Within HSE06, a complex of H at an interstitial site and a vacant N site in hexagonal BN (at the measured lattice, charge -1, spin 1/2, about Cs symmetry, nucleus: B with 3 N at 1.44 to 1.47 Å, 2.67 Å from the atom with the most spin, mean of 2 alike) is found to have a ¹¹B nuclear quadrupole coupling eQV_zz/h of 3.58 MHz, an asymmetry parameter of the electric-field-gradient (EFG) tensor of 0.17, a site spin magnetisation (Voronoi-cell integration) of 0.015 electrons, a s-orbital spin population in the atom's PAW sphere of 0.001 electrons and a site-projected net spin of p character (PAW sphere) of 0.009 electrons.